Formula; Symmetry; Case; Method; Remark; Result
C6Cl4S4; P21/c; +2.4% uniaxial strain along [001], other dimensions held; vdW-DF-cx; -; orientationally averaged effective hole mass (harmonic average) 3.027 m₀
RuWMoO8; Cm; -1.5% biaxial strain in the (100) plane; DFT (PBEsol); -; "DOS within ~0.4 eV of E_F 0.234 states/eV per atom; average in-plane normal stress (+ tensile, − compressive) -7.633 GPa"
Ag7Pb3; C2/m; -; r2SCAN meta-GGA; -; "density 10.99 g cm⁻³; mean distance to the closest neighbouring atom 2.984 Å; unit-cell edge length a 15.85 Å; lattice constant b 4.378 Å; c 6.143 Å; angle β between the conventional lattice vectors a and c 102.6 degrees"
Sc4AsO4; I4/m; -; MACE-MPA-0 (machine-learned potential); -; bulk elastic modulus 131 GPa
Sr2AlNbO6; Fm-3m; +3.6% uniaxial strain along [111]; r2SCAN meta-GGA; -; "strain-induced change in total energy 14.15 meV/atom; uniaxial stress (tension positive) 10.54 GPa"
BaMg2LaMn; P4/mmm; -; r2SCAN meta-GGA; doubtful; cell volume per atom 32.1 Å³ per atom
SnPt2O6; C2/m; +1.5% shear strain between [001] and [010]; HSE06+D3; -; "calculated smallest direct gap 3.564 eV; strain-induced change in total energy 0.574 meV/atom; tangential stress 0.944 GPa"
NaHgSe; C2/m; -; DFT (PBEsol); -; cell volume per atom 27.5 Å³ per atom
C4H12F4O2Se2Sn2; P-1; -2.4% uniaxial strain along [100]; HSE06+D3; doubtful: the cell may not be fully relaxed; conduction-band effective mass 1.44 m₀
Pd5SnPb; P4/mmm; +1% uniaxial strain along [001]; r2SCAN meta-GGA; -; cell volume per atom 18.0 Å³ per atom
Sb4Te3; R-3m; +1.8% shear strain between [11-20] and [0001]; PET-OMat-S (machine-learned potential); -; "strain-induced change in total energy 0.499 meV/atom; tangential stress 0.264 GPa"
Hg3GeO4; P1; +1.5% biaxial strain in the (100) plane; r2SCAN+D3(BJ); -; "strain-induced change in total energy 2.003 meV/atom; average in-plane normal stress (+ tensile, − compressive) 1.449 GPa"